Crystal	Space group	System	Functional	Remark	Result
GaAlB2AsP3	Pm	-	GGA-PBEsol	-	ΔH_f -0.16 eV atom⁻¹
CoAuSn	I4/mmm	-	AM05	-	ΔH_f 0.00 eV atom⁻¹
Si3As4	Fd-3m	-	PET-OMat-S (machine-learned potential)	-	atomic volume 20.5 Å^3/atom
Lu2AlSi2	Immm	-	r2SCAN+SOC	-	ΔH_f -0.74 eV atom⁻¹
ScHfIr2	P4/mmm	-	HSE	doubtful: it includes the strain energy of another functional's geometry	ΔH_f -1.13 eV atom⁻¹
Ir3Ru	P4/mmm	-	GGA-PBEsol	-	ab-plane ρ × λ 3.860 10⁻¹⁶ Ω m²; (ρλ)_c 4.322 10⁻¹⁶ Ω m²
HfMoC	P31m	-	SCAN	-	density of electronic states g(E) within roughly 0.2 eV on either side of the Fermi level 0.536 states/eV per atom
Mg3Pd4Zn2	P-3m1	-	GGA-PBEsol	-	lowest ω_opt(Γ) (< 0 if imaginary) 69.17 cm^-1; phonon resistivity ρ_ph perpendicular to c at T = 300 K 7.950 μΩ-cm; phonon-limited resistivity along the c axis at 300 K 13.05 μΩ-cm; EPC constant λ 0.286; electron mean free path λ (300 K) 17.05 nm
CaAl2C2	P-3m1	-	r²SCAN	-	atomic volume 13.0 Å^3/atom
ScNb2Si2	P4/mbm	-	OFR2	-	density of electronic states g(E) within roughly 0.2 eV on either side of the Fermi level 0.446 states/eV per atom
K4BeP2	R-3m	-	GGA-PBEsol	-	ΔH_f -0.37 eV atom⁻¹
Ir3Pb2Al	P4/mmm	keeping the Ir3Ga2Al lattice	r2SCAN-L	-	density of electronic states g(E) within roughly 0.2 eV on either side of the Fermi level 0.781 states/eV per atom